## Al5P2As3 (I-4m2, #119)
GFN1-xTB (tight binding) results
Hill-averaged shear modulus G_H: 31.56 GPa
Hill-averaged Young's modulus: 82.12 GPa
single-crystal elastic constant C11: 118.7 GPa
single-crystal elastic constant C12: 32.08 GPa
single-crystal elastic constant C13: 55.33 GPa
single-crystal elastic constant C33: 96.10 GPa

## Ga4C3 (R-3m, #166), lattice parameters set to Al4C3 values
DFT-PBEsol results
Hill-averaged shear modulus G_H: 115.8 GPa
Hill-averaged Young's modulus: 290.8 GPa
single-crystal elastic constant C11: 367.4 GPa
single-crystal elastic constant C12: 142.2 GPa
single-crystal elastic constant C13: 94.15 GPa

## ScZr4TiGe4 (P4/m, #83)
PET-OMat-S (machine-learned potential) results
Hill-averaged shear modulus G_H: 67.08 GPa
Hill-averaged Young's modulus: 168.5 GPa
single-crystal elastic constant C11: 202.8 GPa
single-crystal elastic constant C12: 56.76 GPa
single-crystal elastic constant C13: 87.39 GPa
single-crystal elastic constant C33: 167.1 GPa

## PbBi2O6 (P-31m, #162)
MACE-MPA-0 (machine-learned potential) results
Hill-averaged shear modulus G_H: 30.77 GPa
Hill-averaged Young's modulus: 79.97 GPa
single-crystal elastic constant C11: 159.4 GPa
single-crystal elastic constant C12: 86.78 GPa
single-crystal elastic constant C13: 40.38 GPa
single-crystal elastic constant C33: 56.66 GPa

## MgCdBe2S4 (P3m1, #156)
SevenNet-l3i5+D3(BJ) (machine-learned potential) results
Hill-averaged shear modulus G_H: 14.63 GPa
Hill-averaged Young's modulus: 41.25 GPa
single-crystal elastic constant C11: 102.4 GPa
single-crystal elastic constant C12: 52.25 GPa
single-crystal elastic constant C13: 54.78 GPa
single-crystal elastic constant C33: 175.4 GPa

## GdScO3 (P63/mmc, #194)
MACE-MPA-0 (machine-learned potential) results
Hill-averaged shear modulus G_H: 64.77 GPa
Hill-averaged Young's modulus: 168.7 GPa
single-crystal elastic constant C11: 223.1 GPa
single-crystal elastic constant C12: 109.2 GPa
single-crystal elastic constant C13: 102.7 GPa
single-crystal elastic constant C33: 206.1 GPa

## Pd3Co7 (C2/m)
EAM (force field) results
Hill-averaged shear modulus G_H: 58.33 GPa
Hill-averaged Young's modulus: 157.8 GPa
Voigt-Reuss-Hill Poisson ratio ν_VRH: 0.352
isotropic aggregate V_P: 5.124 km/s
speed of sound (shear waves, polycrystal): 2.446 km/s
Debye temperature from elastic constants: 353.2 K

## Ta4V5 (P-3m1, #164)
SevenNet-0 (machine-learned potential) results
Hill-averaged shear modulus G_H: 39.57 GPa
Hill-averaged Young's modulus: 111.3 GPa
single-crystal elastic constant C11: 247.5 GPa
single-crystal elastic constant C12: 163.7 GPa
single-crystal elastic constant C13: 179.3 GPa
single-crystal elastic constant C33: 260.7 GPa

## PrRhNiPbSb (P4/nmm, #129)
PET-OMat-S (machine-learned potential) results
Hill-averaged shear modulus G_H: 32.68 GPa
Hill-averaged Young's modulus: 88.04 GPa
single-crystal elastic constant C11: 133.7 GPa
single-crystal elastic constant C12: 63.92 GPa
single-crystal elastic constant C13: 84.56 GPa
single-crystal elastic constant C33: 131.6 GPa

## Pd4AuCuSn4 (Pm, #6)
MACE-MPA-0 (machine-learned potential) results
Hill-averaged shear modulus G_H: 21.42 GPa
Hill-averaged Young's modulus: 59.85 GPa
Voigt-Reuss-Hill Poisson ratio ν_VRH: 0.397
isotropic aggregate V_P: 3.559 km/s
speed of sound (shear waves, polycrystal): 1.472 km/s
Debye temperature from elastic constants: 184.2 K

## BeAg2PbS4 (I-42m, #121)
PET-MAD-S 1.6 (machine-learned potential) results
Hill-averaged shear modulus G_H: 18.78 GPa
Hill-averaged Young's modulus: 50.94 GPa
single-crystal elastic constant C11: 70.49 GPa
single-crystal elastic constant C12: 53.44 GPa
single-crystal elastic constant C13: 49.02 GPa
single-crystal elastic constant C33: 90.11 GPa

## Cs3Ag3As2 (R-3m, #166)
MACE-MPA-0 (machine-learned potential) results
Hill-averaged shear modulus G_H: 8.95 GPa
Hill-averaged Young's modulus: 23.31 GPa
single-crystal elastic constant C11: 31.38 GPa
single-crystal elastic constant C12: 9.71 GPa
single-crystal elastic constant C13: 14.45 GPa
single-crystal elastic constant C33: 39.37 GPa

## Y4SiPTeSe (Imma, #74), ordered, space group C2/m, 100% unlike pairs
SevenNet-0 (machine-learned potential) results
Hill-averaged shear modulus G_H: 30.60 GPa
Hill-averaged Young's modulus: 79.61 GPa
maximum phonon frequency at Γ (simulation cell): 299.7 1/cm
energy per atom referenced to the P2/m atomic arrangement: 71.42 meV per atom
Voigt-Reuss-Hill Poisson ratio ν_VRH: 0.301
isotropic aggregate V_P: 4.629 km/s

## Hf2ReCo3 (P63/mmc)
PET-OMat-S (machine-learned potential) results
Hill-averaged shear modulus G_H: 73.07 GPa
Hill-averaged Young's modulus: 195.5 GPa
single-crystal elastic constant C11: 318.4 GPa
single-crystal elastic constant C12: 131.3 GPa
single-crystal elastic constant C13: 149.6 GPa
single-crystal elastic constant C33: 309.1 GPa

## Y4Sc3GaO12 (P-1, #2)
MACE-MPA-0 (machine-learned potential) results
Hill-averaged shear modulus G_H: 78.82 GPa
Hill-averaged Young's modulus: 203.7 GPa
Voigt-Reuss-Hill Poisson ratio ν_VRH: 0.292
isotropic aggregate V_P: 7.264 km/s
speed of sound (shear waves, polycrystal): 3.934 km/s
Debye temperature from elastic constants: 566.8 K

## ZnCd3Te4 (Pm-3m, #221)
PET-OMat-S (machine-learned potential) results
Hill-averaged shear modulus G_H: 21.86 GPa
Hill-averaged Young's modulus: 56.54 GPa
single-crystal elastic constant C11: 84.70 GPa
single-crystal elastic constant C12: 25.99 GPa
single-crystal elastic constant C44: 17.92 GPa
Voigt-Reuss-Hill Poisson ratio ν_VRH: 0.293

## Ta5V2 (R-3m, #166)
PET-OMat-S (machine-learned potential) results
Hill-averaged shear modulus G_H: 31.28 GPa
Hill-averaged Young's modulus: 88.71 GPa
single-crystal elastic constant C11: 222.4 GPa
single-crystal elastic constant C12: 156.8 GPa
single-crystal elastic constant C13: 161.7 GPa
single-crystal elastic constant C33: 213.1 GPa

## Cd3Hg2S4Te (Imm2, #44)
Stillinger-Weber (force field) results
Hill-averaged shear modulus G_H: 28.27 GPa
Hill-averaged Young's modulus: 73.09 GPa
Voigt-Reuss-Hill Poisson ratio ν_VRH: 0.292
isotropic aggregate V_P: 3.934 km/s
speed of sound (shear waves, polycrystal): 2.131 km/s
Debye temperature from elastic constants: 237.4 K

## Rh7Zn (Fm-3m)
GFN1-xTB (tight binding) results
Hill-averaged shear modulus G_H: 87.48 GPa
Hill-averaged Young's modulus: 224.5 GPa
single-crystal elastic constant C11: 254.1 GPa
single-crystal elastic constant C12: 131.4 GPa
single-crystal elastic constant C44: 111.0 GPa
Voigt-Reuss-Hill Poisson ratio ν_VRH: 0.283

## FePt2Ni6 (C2/m, #12)
EAM (force field) results
Hill-averaged shear modulus G_H: 59.99 GPa
Hill-averaged Young's modulus: 162.2 GPa
Voigt-Reuss-Hill Poisson ratio ν_VRH: 0.352
isotropic aggregate V_P: 4.535 km/s
speed of sound (shear waves, polycrystal): 2.168 km/s
Debye temperature from elastic constants: 321.2 K

## Mn2Fe4SiGe (P4/mmm)
SevenNet-0 (machine-learned potential) results
Hill-averaged shear modulus G_H: 65.46 GPa
Hill-averaged Young's modulus: 178.1 GPa
single-crystal elastic constant C11: 342.3 GPa
single-crystal elastic constant C12: 102.1 GPa
single-crystal elastic constant C13: 192.8 GPa
single-crystal elastic constant C33: 247.1 GPa

## CaCuBi (Pnma, #62)
SOGGA results
Hill-averaged shear modulus G_H: 32.54 GPa
Hill-averaged Young's modulus: 82.02 GPa
energy difference ΔE with respect to the P63/mmc phase: -8.88 meV per atom
Voigt-Reuss-Hill Poisson ratio ν_VRH: 0.260
isotropic aggregate V_P: 3.638 km/s
speed of sound (shear waves, polycrystal): 2.071 km/s

## MgIn2SnAs4 (Aem2, #39)
PET-MAD-S 1.6 (machine-learned potential) results
Hill-averaged shear modulus G_H: 23.00 GPa
Hill-averaged Young's modulus: 60.19 GPa
maximum phonon frequency at Γ (simulation cell): 310.7 1/cm
energy per atom referenced to the I-42m atomic arrangement: 5.698 meV per atom
Voigt-Reuss-Hill Poisson ratio ν_VRH: 0.308
isotropic aggregate V_P: 4.090 km/s

## In4GeSb2Se (I-42m)
PET-MAD-S 1.6 (machine-learned potential) results
Hill-averaged shear modulus G_H: 19.01 GPa
Hill-averaged Young's modulus: 50.07 GPa
single-crystal elastic constant C11: 60.26 GPa
single-crystal elastic constant C12: 37.22 GPa
single-crystal elastic constant C13: 37.66 GPa
single-crystal elastic constant C33: 64.81 GPa